TiPtAl2 (P21/m); PBEsol (remark: without LO-TO splitting); top zone-centre optical mode 376 cm⁻¹
AgCu2O4 (Imma, orthorhombic), -1.5% biaxial (010) strain at constant perpendicular cell length; PET-OMat-S (machine-learned potential); energy difference ΔE with respect to the unstrained lattice 3.258 meV/atom; mean in-plane stress σ∥ (positive = tensile) -2.669 GPa
Zr8V (I4/mmm), -3% biaxial strain in the (001) plane; PBEsol; V/N 20.8 A^3/atom
Ga2Hf2IrPd2Rh (P-4m2, tetragonal), cell parameters taken from Hf2IrRhCo2Ga2; TPSS; mean density of states in a window of roughly ±0.2 eV centred on EF 0.555 states/eV per atom
AsCaRh (P213, cubic), under 6 GPa; PBEsol; theoretical E_gap 0.00 eV
Ga3Y (Pm-3m, cubic), -3% equibiaxial strain in (001); PET-MAD-S 1.6 (machine-learned potential); energy difference ΔE with respect to the unstrained lattice 16.27 meV/atom; mean in-plane stress σ∥ (positive = tensile) -4.726 GPa
ordered Sn0.25Ge0.75S (Pmmm, orthorhombic); WC; mean density of states in a window of roughly ±0.2 eV centred on EF 0.030 states/eV per atom
Ag2Sn3Sr (P6/mmm, hexagonal); PBEsol; theoretical E_gap 0.00 eV
Hg2SSeTe6Zn6 (Cm, monoclinic); Stillinger-Weber (force field); incompressibility 54 GPa
BeGe2MgP4 (I-4, tetragonal), cell parameters taken from MgBeSi2P4; PET-OMat-S (machine-learned potential); incompressibility 90 GPa
CoCrPt6 (P4mm, tetragonal), +2% biaxial (001) strain at constant perpendicular cell length; PBEsol; mean density of states in a window of roughly ±0.4 eV centred on EF 1.353 states/eV per atom; maximum local spin moment 2.751 μB; energy difference ΔE with respect to the unstrained lattice 19.53 meV/atom; mean in-plane stress σ∥ (positive = tensile) 10.27 GPa
Br6RbTa (R-3m, rhombohedral); LDA (remark: doubtful: it includes the strain energy of another functional's geometry); heat of formation -1.42 eV per atom